compound  symmetry  method  result
YMgRh  P-62m  r2SCAN  wavelength (dip in reflectance) 580 nm; reflectance (dip in reflectance) 53 %
Ni3RuSi2  Pmc2_1  r2SCAN  volume 11.4 Å³/atom